First-principles data

HSE run on an O vacancy in amorphous Ga-Zn oxide (Ga:Zn = 1:2), mean over 6 sites with 1 Ga + 2 Zn around the O site (remark: a learned potential made the glass; not checked against measurements; the RPA puts such levels lower in energy) finished: depth of the +2/0 charge-transition level below the conduction-band minimum, same site for both charge states = 0.53 eV
HSE06 on r2SCAN geometries run on amorphous In-Ga-Zn oxide (In:Ga:Zn = 3:1:2), O atom (neighbours Ga at 1.85 Å (which has 4 O), In at 2.03 Å (5 O), In at 2.08 Å (5 O); 3.81 Å from the defect) at interstitial H (charge -1; as H on metal; nearest metals Zn at 1.7 Å, In at 1.9 Å, Ga at 2.4 Å, Zn at 3.2 Å and In at 3.3 Å) (remark: such values missed their lab check; a learned potential made the glass; usually not the lowest form at this charge) finished: ¹⁷O quadrupolar coupling constant C_Q = 4.38 MHz, asymmetry parameter η of the electric field gradient tensor = 0.42
r²SCAN run on wurtzite ZnO containing 33.3 at.% magnesium relative to total cations, (0001) film at -3% biaxial strain, one quasi-random Zn32Mg16O48 cell, lowest unconstrained path found for polarization reversal in 48 formula units (remark: not checked against measurements) finished: barrier height for polarization switching = 65.5 meV per formula unit
r²SCAN run on the Σ21 (541)[-111] symmetric tilt grain boundary in bcc Fe (remark: r2SCAN probably overstates its magnetism) finished: largest interstitial void radius, measured to the nearest nucleus = 1.74 Å
RPBE at r2SCAN's lattice run on A-La2O3, interstitial H (H_i), charge +1, Cs symmetry, local vibrational mode: the 2nd highest of 3, a bend or wag of H across its bond to O (remark: the structure may be metastable in r2SCAN) finished: harmonic wavenumber = 1142 cm⁻¹
HSE06-D3(BJ)//r2SCAN+rVV10 run on fluorinated wz-ZnO(10-10), 11.9 F nm⁻², reaction Zn* + 2 F* + NH3(g) → Zn vacancy + ZnF(NH2)(g) + HF(g) at a top Zn atom (originally bonded to 4 F and 1 O), 1.34 nm² cell (remark: r2SCAN+rVV10 missed its lab check on which materials etch; the surface is metastable, as it has a lower form) finished: energy change of the overall reaction per etched atom = 3.01 eV
B2GP-PLYP-D3(BJ)//ωB97X-D3(BJ) run on dissociative electron attachment to gas-phase CClBr2I yielding Br⁻ and CClBrI (remark: not checked against measurements) finished: 0 K thermochemical threshold energy = -1.02 eV
HSE run on ZnNi3La3 (space group Cmcm, orthorhombic), r2SCAN structure, axes a < b < c finished: ballistic conductance per unit area across the (111) plane = 0.429 ×10¹⁵ S/m²
r²SCAN run on amorphous In-Ga-Zn oxide (In:Ga:Zn = 1:3:2), O atom (neighbours Ga at 1.93 Å (which has 4 O), Ga at 1.96 Å (3 O), Ga at 2.01 Å (4 O), In at 2.41 Å (5 O); 2.36 Å from the defect) at an O vacancy (charge 0; the missing O was bonded to 3 Ga; nearest metals Ga at 1.4 Å, Ga at 1.7 Å, Ga at 2.1 Å, Ga at 3.5 Å and Ga at 3.5 Å) (remark: such values missed their lab check; a learned potential made the glass) finished: ¹⁷O quadrupolar coupling constant C_Q = -3.94 MHz, asymmetry parameter η of the electric field gradient tensor = 0.34
r2SCAN+rVV10 run on hydrogenated amorphous silicon carbonitride (SiCN:H) with 21% H (modelled as Si46N32C26H28), one NO molecule, at one cell's bottleneck, in a ring of 11 Si, 7 C and 4 N atoms, centred 1.89 Å from the nearest atom of the undisturbed glass, closest contact O to H 2.05 Å (remark: not checked against measurements; the glass is a bond-switching model; the search can miss sites where the gas takes an electron or reacts; for the intact gas, which may also react with the glass) finished: activation energy for permeation, from the gas phase to the top of the easiest path through the glass = 0.29 eV, diffusion barrier (highest point on the lowest-barrier path through the glass, relative to the lowest-energy site) = 0.65 eV, zero-point energy correction to the permeation barrier = 0.03 eV
harmonic transition-state theory on r2SCAN+rVV10//rev-vdW-DF2 run on elementary step Ru(CH3)(CO)* + * → Ru(CO)* + CH3* on Ru(0001) (remark: the same calculation in rev-vdW-DF2 missed its lab check on barriers) finished: log10 of the forward rate constant in s⁻¹ at 200 °C = 7.2, log10 of the forward rate constant in s⁻¹ at 300 °C = 8.1, log10 of the forward rate constant in s⁻¹ at 400 °C = 8.7, log10 kb (s⁻¹ per site, unit coverages) at 300 °C = 8.4
r2SCAN+rVV10//rev-vdW-DF2 run on HN(CH3)2* → N(CH3)2* + H* on the Al-terminated RuAl(100) surface (remark: the same calculation in rev-vdW-DF2 missed its lab check) finished: activation energy (Ea) relative to the adsorbed reactant state = 1.07 eV, apparent activation barrier, referenced to the gas-phase reactant = -0.15 eV
PBE0-D3(BJ)//ωB97X-D3(BJ) run on e + GaF3(THF) → GaF3⁻ + THF (dissociative attachment, gas phase), thf: tetrahydrofuran (remark: not checked against measurements) finished: 0 K thermochemical threshold energy = -0.51 eV
LAK on r2SCAN geometries run on amorphous In-Ga-Zn oxide (In:Ga:Zn = 1:3:6), O atom (bonded to 2 Ga and 1 Zn; 2.89 Å from the defect) at an O vacancy holding one H (charge +1; as H on metal; the missing O was bonded to 2 Ga and 1 Zn; nearest metals Ga at 1.8 Å, Zn at 2.3 Å, Ga at 2.3 Å, Zn at 3.1 Å and Ga at 3.1 Å) (remark: such values missed their lab check; a learned potential made the glass) finished: ¹⁷O quadrupolar coupling constant C_Q = 5.09 MHz
harmonic transition-state theory on rev-vdW-DF2 run on SiHCl2(ads) → SiCl2(ads) + H(ads) on Si-terminated IrSi(011) (axes b < a < c) (remark: this method missed its lab check on barriers; a lower path, on which other bonds change too, may exist) finished: log10 of the forward rate constant in s⁻¹ at 200 °C = 8.6, log10 of the forward rate constant in s⁻¹ at 300 °C = 9.4, log10 of the forward rate constant in s⁻¹ at 400 °C = 10.0, log10 kb (s⁻¹ per site, unit coverages) at 300 °C = 6.7
rev-vdW-DF2 run on reaction BH3* + Cl* → BH2* + HCl* on Rh(111) precovered with 4.0 Cl per nm², 1.01 nm² cell (remark: this method missed its lab check on clean surfaces' barriers; only an estimate, as no saddle converged; the clean surface's value is doubtful) finished: coverage-induced shift of the transition-state energy from its clean-surface value, both relative to the gas phase = 0.05 eV
r2SCAN-D4//ωB97X-D3(BJ) run on gaseous Si(NMe2)2(OEt), name: bis(dimethylamido)(ethoxo)silicon (remark: not checked against measurements) finished: vertical ionisation energy (VIE) = 6.68 eV, adiabatic IE = 5.34 eV, vertical electron affinity EA_v = 0.17 eV, electron affinity (adiabatic) = 1.00 eV, vertical detachment energy of the anion = 1.59 eV
PBE0-D3(BJ)//ωB97X-D3(BJ) run on unimolecular gas-phase decomposition of MoF5(SH) to MoF5 + SH (remark: not checked against measurements) finished: bond dissociation energy at 0 K = 1.26 eV
B2GP-PLYP-D3(BJ)//ωB97X-D3(BJ) run on I⁻ + SiHF2⁺ ion-pair channel of gas-phase SiHF2I under electron impact (remark: not checked against measurements) finished: 0 K thermochemical threshold energy = 8.75 eV
RPBE ΔSCF on r2SCAN+rVV10 geometries run on bare C54-phase TiSi2(001), surface Ti atom (bonded to 8 Si, and to Cl of the adsorbate; level with the adsorbate-free surface's top heavy atom; one of 2 alike) beside intact adsorbed SiHCl3, coverage 0.64 per nm² (remark: its lab check passed, but had no case like this; the thin slab distorts; the surface is metastable, as it has a lower form; at best metastable, as a reacted form is lower) finished: Ti 2p3/2 BE shift from the substrate signal = 0.46 eV
LAK on r2SCAN geometries run on amorphous In-Ga-O with In:Ga = 1:1, Ga atom (bonded to 4 O; 3.32 Å from the defect) at interstitial H (charge -1; as H on metal; nearest metals Ga at 1.7 Å, In at 2.0 Å, Ga at 3.3 Å, In at 3.3 Å and In at 3.4 Å) (remark: such values missed their lab check; a learned potential made the glass; usually not the lowest form at this charge) finished: gallium-71 quadrupolar coupling C_Q = 12.0 MHz
HSE06 ΔSCF on r2SCAN+rVV10 geometries run on (101) face of alpha-cristobalite SiO2 carrying 4.9 hydroxyls per square nanometre as single silanols, C atom (in C5MoO5; bonded to O and Mo; C-O 1.15 Å, C-Mo 1.96 Å) of the adsorbed product of the step Mo(CO)6 → Mo(CO)5* + CO, coverage 0.61 per nm² (remark: its lab check passed, but had no case like this; the product may have lower forms) finished: C 1s binding energy (referenced to the vacuum level of the adsorbate-free surface, calibrated to one measured line) = 292.11 eV
B2GP-PLYP-D3(BJ)//ωB97X-D3(BJ) run on SiFCl2Br → SiFCl2 + Br (gas phase) (remark: not checked against measurements) finished: bond dissociation energy at 0 K = 3.98 eV
r²SCAN run on oxygen vacancy near the a-Al2O3/a-InGa3Zn2O8 interface, 0.7 Å into the amorphous Al2O3 from interface 1 (remark: one site in one model; one charge is only metastable; a lower structure may be missing; the same calculation in HSE06 missed its lab check) finished: thermodynamic transition level ε(+2/+1) relative to the valence band maximum of amorphous InGa3Zn2O8 = 3.58 eV, thermodynamic transition level ε(+2/0) relative to the valence band maximum of amorphous InGa3Zn2O8 = 3.06 eV